According to RPBE on r2SCAN+rVV10 geometries, lone V atom on a substrate-free h-BN monolayer having a single vacancy at an N site (remark: the same calculation in r2SCAN+rVV10 missed its lab check; a lower state that displaces an atom of the sheet isn't counted) has a binding energy (at its deepest site, against the free atom, positive if bound) of 2.30 eV and an energy relative to an adatom on the pristine sheet (at its deepest site) of -2.02 eV.

At the HSE06 on r2SCAN geometries level, an O atom (bonded to 1 In, 1 Ga and 2 Zn; 2.97 Å from the defect) at interstitial H (charge -1; as H on metal; nearest metals Ga at 1.7 Å, In at 2.3 Å, Ga at 2.5 Å, Ga at 2.6 Å and Zn at 3.1 Å) in amorphous phase of InGaZnO₄ (270 K/ps quench) (remark: such values missed their lab check; a learned potential made the glass; usually not the lowest form at this charge) shows a quadrupole coupling C_Q of ¹⁷O of 2.47 MHz.

At the HSEsol level, Al(Si) in α-quartz silicon dioxide in P3₂21 (most stable configuration of each charge state) (remark: the supercell may bias an open shell's anisotropy; not checked against measurements) shows a slope of the formation energy with tensile biaxial strain in the (001) plane (charge +1, Fermi level at the valence band top) of -32 meV/%, a slope of the formation energy with tensile strain under uniaxial stress along [100] (charge +1, Fermi level at the valence band top, minimum over orientations) of -26 meV/% and a slope of the formation energy with tensile strain under uniaxial stress along [100] (charge +1, Fermi level at the valence band top, maximum over orientations) of 9 meV/%.

At the CCSD(T)//ωB97X-D3(BJ) level, SnBrI⁺ formation from gas-phase SnBrI₂ (e⁻ + SnBrI₂ → SnBrI⁺ + I + 2e⁻) (remark: not checked against measurements) shows a thermochemical threshold energy at 0 K of 9.95 eV.

According to scalar-relativistic CCSD(T), a neutral Ar atom interacting with a neutral Fe atom in vacuum (pair energy minus the sum of the isolated-atom energies, lowest state found) (remark: not checked against measurements) has an interaction energy (0.2 Å apart) of 8924.1 eV, an interaction energy (0.25 Å apart) of 5584.8 eV, an interaction energy (0.3 Å apart) of 3649.5 eV, an interaction energy (0.35 Å apart) of 2454.7 eV, an interaction energy (0.4 Å apart) of 1703.3 eV and an interaction energy (0.45 Å apart) of 1224.5 eV.

According to harmonic transition-state theory on r2SCAN+rVV10//rev-vdW-DF2, the reaction cyclo[CCHCH2CHCHCHCHCH]* → CHCHCHCHCHCH2CHC* on Al-terminated θ-CuAl2(001) (remark: the same calculation in rev-vdW-DF2 missed its lab check on barriers) has a log10 of the forward rate constant in s⁻¹ (200 °C) of 0.6, a log10 of the forward rate constant in s⁻¹ (300 °C) of 2.9, a log10 of the forward rate constant in s⁻¹ (400 °C) of 4.4 and a log10 of the backward rate constant in s⁻¹ (300 °C) of -2.9.

According to r2SCAN+rVV10, the reaction B-O + NH3 → B-NH2 + H-O of one molecule with one B-O bond in BSG (Si₃₀B₈O₇₂, B:Si = 4:15) (at one 1.37 Å bond picked for a low product, with the attacked B bonded to 3 O, and the leaving O to 2 B at an angle of 130° to the bond, at the transition state) (remark: the glass is a bond-switching model) has a Bader charge of the attacked B of 2.39 e, a Bader charge of the leaving O of -1.53 e, a Bader charge of the molecule's N of -1.50 e and a Bader charge of the transferred H of 0.59 e.

According to r2SCAN+rVV10, a T-phase (P42/nmc) ZrO₂ (100) film with 8 layers of metal ions and vacuum on both sides (hkl for a 3.6 × 3.6 × 5.2 Å cell, 1 O_ads (peroxo) per 37 Å² cell per side) (remark: not checked against measurements; it may have no barrier to the lower form; only metastable) has a mean bond length of O bound to 2 cations (at the surface) of 2.00 Å, a mean Bader charge of O bound to 2 cations (at the surface) of -1.25 e, a mean bond length of O bound to 3 cations (at the surface) of 2.12 Å, a mean Bader charge of O bound to 3 cations (at the surface) of -1.31 e, a mean bond length of peroxide O bound to 2 cations (at the surface) of 2.22 Å and a mean Bader charge of peroxide O bound to 2 cations (at the surface) of -0.68 e.

According to B2GP-PLYP-D3(BJ)//ωB97X-D3(BJ), the gas-phase ion-pair formation e⁻ + Ga(iPr) → Ga⁺ + iPr⁻ + e⁻ (remark: not checked against measurements) has a thermochemical threshold energy at 0 K of 8.55 eV.

According to RPBE//rev-vdW-DF2, CH₃C* → CH₂C* + H* on Co/Si-terminated CoSi(100) (remark: not checked against measurements) has a reaction energy (each species adsorbed separately) of 0.42 eV.

According to PBE0-D3(BJ)//ωB97X-D3(BJ), gaseous NHBr (name: bromohydridonitrogen) (remark: not checked against measurements; a ground state's spin is unsure) has an adiabatic ionization energy of 10.11 eV.

At the r2SCAN+rVV10 level, the reaction Ru(EtCp)2 → C14H17Ru* + H* (by C-H scission; Ru(EtCp)2 = bis(ethylcyclopentadienyl)ruthenium) at a full inhibitor layer of butanethiol (bound by BuSH → C4H9* + S* + ½ H2; 2.7 per nm²) on bare W(110) slab (1.48 nm² supercell) (remark: not checked against measurements; the inhibitors move aside, over an unknown barrier) shows a reaction energy (from the separated reactants to the adsorbed products) of -0.13 eV.

According to r2SCAN meta-GGA, Ca on Ru's site at the I2 stacking fault on (0001) in hexagonal Ru (ruthenium metal) in P6₃/mmc (remark: this method missed its lab check; the reference site may not be converged) has a change in the fault energy per 1% of sites (estimated for a dilute random solution) of -52.9 mJ/m².

At the HISS + one-dimensional multiphonon theory with HSE06 coupling level, interstitial F in zinc-blende SiGe in F-43m (an ordered alloy, net spin 0 μB at charge +1 and 1 μB at charge 0) (remark: the same atoms are lower as another defect; one charge is never the lowest (negative U); such values missed their lab check badly, and real capture can be far faster) shows a direct multiphonon capture cross-section at 300 K (hole capture at charge 0) of 5.3e-21 cm².

At the PBEsol on r2SCAN geometries level, the antiphase boundary on (110) in cubic BeTe (beryllium telluride) in F-43m (remark: not checked against measurements) shows a fault energy of 1788 mJ/m².

At the HSE06 hybrid DFT level, Te(O) in β-gallium(III) oxide (at the O site with 3 Ga neighbors (average distance 1.91 Å), spin moment 0 μB in the +2 charge state and 1 μB in the +1 charge state) (remark: a lower electronic state was found; one charge is never the lowest (negative U); one vibration describes it poorly; such values missed their lab check) shows a Huang Rhys factor (charge +2, from the geometry of charge +1) of 40, an effective phonon energy (charge +2, along the +2/+1 configuration coordinate) of 41 meV, a Huang Rhys factor (charge +1, from the geometry of charge +2) of 52 and an effective phonon energy (charge +1, along the +2/+1 configuration coordinate) of 31 meV.

At the rev-vdW-DF2//r2SCAN+rVV10 level, the reaction Hf* + SiCl4(g) → [1 Si in Hf's place]* + HfCl4(g) at a top Hf atom (originally bonded to 6 O) on clean (-111)-oriented slab of monoclinic HfO₂ (1.31 nm² surface cell) (remark: not checked against measurements) shows a reaction energy of the conversion of 1.01 eV.

According to r2SCAN meta-GGA, Pt(Al) in sapphire (aluminum oxide) (charge -3, atom: Pt with 3 O at 1.96 to 2.37 Å and 1 Al at 2.42 Å, part of the defect) has a Bader charge of Pt (ground state) of -0.25 e.

At the scalar-relativistic LDA level, an isolated pair of neutral Nb and Tc atoms (lowest electronic state found, relative to the separate atoms) (remark: not checked against measurements) shows an interaction energy (0.7 Å apart) of 851.4 eV, an interaction energy (0.8 Å apart) of 507.1 eV, an interaction energy (0.9 Å apart) of 296.1 eV, an interaction energy (1 Å apart) of 171.8 eV, an interaction energy (1.1 Å apart) of 98.77 eV and an interaction energy (1.2 Å apart) of 55.01 eV.

At the r2SCAN meta-GGA level, a C dangling bond (backed by three Si) near the interface of SiO2 on the polar faces of 4H-SiC (0.8 Å into the 4H-SiC from interface 2, the C face, (000-1), of 4H-SiC against SiO2, total charge 0, reaction: C• + HF → C-F + H) (remark: one path at one site in one model; not checked against measurements) shows a forward barrier of 2.51 eV, a reverse barrier of 0.91 eV and a reaction energy (final less initial state) of 1.59 eV.

At the r2SCAN meta-GGA level, the 14 O atoms (those within 4 Å of the defect) at an O vacancy holding one H (charge +1; as H on metal; the missing O was bonded to 1 In, 2 Ga and 1 Zn; nearest metals Ga at 2.0 Å, Ga at 2.2 Å, Zn at 2.2 Å, In at 2.6 Å and Ga at 2.9 Å) in amorphous 2:3:1 indium-gallium-zinc oxide (remark: not checked against measurements; a learned potential made the glass; includes a lasting rearrangement of the glass; without the cell's charged background, about 0.2 eV higher per unit of positive charge) shows a mean initial-state O 1s binding-energy shift (relative to the same atoms without the defect) of 0.39 eV.

At the ωB97M-V with measured sublimation enthalpies and rev-vdW-DF2's formation energy of the solid level, the reaction WOCl4(g) + 7 SiHCl3(g) → WSi2(s) + 4 SiCl4(g) + SiCl3OH(g) + 6 HCl(g) (remark: this method missed its lab check) shows a reaction enthalpy at 298 K of -0.31 eV.

At the RPBE//rev-vdW-DF2 level, BN(CH3)2 adsorbed on Mo(111) (remark: the same calculation in rev-vdW-DF2 missed its lab check) shows a formation energy (against BH3(g), NH3(g), CH4(g) and H2(g)) of 0.40 eV.

According to ωB97M-V//ωB97X-D3(BJ), gaseous AlCpCl2 (name: dichloro(cyclopentadienyl)aluminium) has a Al 3s share of the extra electron's orbital in the rearranged anion of 37 %, a Al 3p share of the extra electron's orbital in the rearranged anion of 32 %, a Cl 3p share of the extra electron's orbital in the rearranged anion of 15 %, a C 2p share of the extra electron's orbital in the rearranged anion of 7 %, a share of the extra electron's orbital in the rearranged anion that lies outside the free atoms' occupied shells of 8 % and a root-mean-square radius of the extra electron's orbital in the rearranged anion of 2.0 Å.

According to HSE06+rVV10 on r2SCAN+rVV10 geometries, single Cu atom on suspended 1H-MoS₂ monolayer with a 21.8° 5-7 tilt grain boundary having Mo-Mo bonds (landing site, 120 atoms in the sheet supercell) (remark: the cell has a second, opposite boundary) has a highest filled level relative to the vacuum (on the atom's side) of -5.72 eV and a lowest empty level relative to the vacuum (on the atom's side) of -5.12 eV.

At the rev-vdW-DF2 level, the reaction CH3CH2OH* + F* → CH3CH2O* + HF* on Rh(111) (remark: this method missed its lab check; a lower minimum lies just before the saddle) shows an activation barrier from the separately adsorbed reactants of 0.05 eV.

At the rev-vdW-DF2 level, Al_Cu in Cu(110) (site depth 1.2 Å) (remark: this method missed its lab check on pure metals) shows a substitution energy (Al taken from solid Al, Cu returned to solid Cu) of -0.74 eV and a segregation energy (from the like site 3.7 Å deep, negative if this site is favored) of -0.07 eV.

At the r2SCAN meta-GGA level, N trapped at a vacancy of Al in cubic PtAl₂ (platinum dialuminide) in Fm-3m (N–Al coordination number 4, V_Al rearranged to V_Pt + Pt_Al) (remark: not checked against measurements; a lower, broken-up form of the interstitial isn't counted) shows a binding energy of interstitial N to the vacancy (positive if they attract, without zero-point energy) of 0.92 eV and a binding energy of interstitial N to the vacancy (positive if they attract, with zero-point energy) of 0.92 eV.

At the HSE06 ΔSCF on r2SCAN geometries level, an In atom (neighbours O at 2.12, 2.17, 2.20 and 2.33 Å; H at 1.73 Å; nearest metal Zn at 3.02 Å; 1.73 Å from the defect) at an O vacancy holding one H (charge -1; as H on metal; the missing O was bonded to 3 In; nearest metals In at 2.1 Å, In at 2.1 Å, In at 2.3 Å, In at 3.5 Å and Zn at 3.5 Å) in amorphous indium zinc oxide with an atomic In:Zn ratio of 1:5 (remark: not checked against measurements; a learned potential made the glass; it may ionize in a larger cell; metals trap two of the electrons, and in HSE06 such forms are almost never as stable as charge +1; without the cell's charged background, about 0.2 eV higher per unit of positive charge) shows a core-level In 3d binding-energy shift (relative to its element's mean in the defect-free film) of -0.04 eV.

At the ωB97M-V/SMD//B3LYP-D4 level, the second transition state in the aqueous oxidation of the Si-Ge bond of SiH2F-GeH3 (a cluster model of SiGe) by H2O2 (3 further explicit waters, etchant at 1 mol/L, multistep oxidation; at this point: Ge-O forms, Si-Ge breaks, O-O breaks and 2 H transfers) shows a Si-Ge Wiberg bond order (bond to the leaving group) of 0.67, an intrinsic atomic orbital charge on the central Si of 1.12 e and an intrinsic atomic orbital charge on the leaving Ge of 0.09 e.

At the r2SCAN+rVV10 level, a free-standing (110) film of 4 cation layers cut from rutile (P42/mnm) TiO2 (2×1 cell, with 1 H2O taken up on each face per 38 Å² cell) (remark: not checked against measurements) shows a mean bond length in cation layer 1 (counted from the surface, mean of both faces) of 1.930 Å and a mean bond length in cation layer 2 (counted from the surface, mean of both faces) of 1.942 Å.

According to r2SCAN meta-GGA, dissolved Co in tetragonal TiAl₃ (titanium trialuminide) in I4/mmm (chemical-potential range limited by precipitation of the pure elements or by vacancies forming spontaneously, without other compounds as competing phases) (remark: this method missed its lab check; this route is in doubt) has an equilibrium activation energy of diffusion by Al vacancies, from its most stable site (Ti-rich) of 2.98 eV and an equilibrium activation energy of diffusion by Al vacancies, from its most stable site (Al-rich) of 4.73 eV.